Computed values

Compound	Case	Functional	Remark	Result
N2H4 on θ = 0.5 ML O (threefold hollows, 2×1) on Mo(110)	molecular adsorbate, areal density 0.89 nm⁻²	r2SCAN+rVV10	not checked against measurements	Ead (negative values indicate attraction to the surface) -1.73 eV
gas-phase reaction Hf(vinyl)4 → HfH(vinyl)3 + C2H2	-	ωB97M-V//PBE0-D3(BJ)	not checked against measurements	enthalpy of reaction at 298 K 182.6 kJ mol⁻¹; free energy change ΔG for the reaction at 298 K, 1 bar 146 kJ mol⁻¹; free energy change ΔG for the reaction at 500 K, 1 bar 118 kJ mol⁻¹; free energy change ΔG for the reaction at 700 K, 1 bar 89 kJ mol⁻¹
Al(CH3CH(CH2)CH3)3Br(ad) → Al(CH3CH(CH2)CH3)3(ad) + Br(ad) on Al3Ti(110) (Al-terminated)	-	harmonic transition-state theory on RPBE//rev-vdW-DF2	-	log10 of the forward rate coefficient in s⁻¹ at 200 °C 9.2; log10 of the forward rate coefficient in s⁻¹ at 300 °C 9.9; log10 of the forward rate coefficient in s⁻¹ at 400 °C 10.5; log₁₀(k_−1/s⁻¹), reverse step, per site with θ = 1 for each reacting adsorbate, T = 300 °C 12.4
wurtzite AlN(0001) sandwiched between short-circuited Zr(0001) electrodes	8 cation planes thick, hcp Zr strained to fit the film, single domain, planes counted from the interface that the polarization points away from	r2SCAN+rVV10	not checked against measurements; an electrode reconstructed; an interface reacted	mean net Bader charge on the cations of cation layer 1 0.17 e; mean net Bader charge on the cations of cation layer 2 2.40 e; mean net Bader charge on the cations of cation layer 3 2.40 e; mean net Bader charge on the cations of cation layer 4 2.40 e; mean net Bader charge on the cations of cation layer 5 2.40 e; mean net Bader charge on the cations of cation layer 6 2.40 e